Simulation summary

tetragonal FeMn3Zn4 [No. 123] was studied in DFT (PBE), where its net magnetic moment equals 1.31 μB per atom.

Within DFT (PBE), rhombohedral MgFeO3 [No. 148] (+2% (0001) biaxial strain, out-of-plane dimension fixed) is found to have a net magnetic moment of 0.40 μB per atom.

Fe2ZnB2 [Cmmm] was studied in DFT (r2SCAN), where its net magnetic moment equals 0.58 μB per atom.

rhombohedral nickelous oxide (NiO) [No. 166] (+2.4% (11-20) biaxial strain, out-of-plane dimension fixed) was studied in DFT (PBEsol), where its net magnetic moment equals 0.00 μB per atom.

orthorhombic Mn3Co3Ge2 [No. 38] was studied in DFT (PBEsol), where its net magnetic moment equals 1.00 μB per atom.

Within MS2, tetragonal Mn2Al2PbSn [No. 99] is found to have a net magnetic moment of 0.57 μB per atom.

KEuPd5Ag5 [Cmm2] was studied in revPBE+U, where its net magnetic moment equals 0.58 μB per atom.

cubic KCr3Mn4O12 [No. 204] was studied in PBE+U, where its net magnetic moment equals 1.15 μB per atom.

orthorhombic Cs2MnSnTe4 [No. 70] (uniaxial [010] strain of +3.6%) was studied in BLYP, where its net magnetic moment equals 0.62 μB per atom.

Within DFT (r2SCAN), hexagonal manganese monotelluride (MnTe) [No. 194] ((0001) plane strained biaxially by +2.4%) is found to have a net magnetic moment of 1.68 μB per atom.

Within HSE03, FeAlO3 [R32] (at 4 GPa) is found to have a net magnetic moment of 0.00 μB per atom. Experiment gives FeAlO3 (orthorhombic, Pna21) at ambient pressure a saturation moment per atom of 0.08 μB (powder, approximate, spontaneous magnetization per Fe).

tetragonal KNaNiF4 [No. 107] was studied in DFT (r2SCAN), where its net magnetic moment equals 0.00 μB per atom.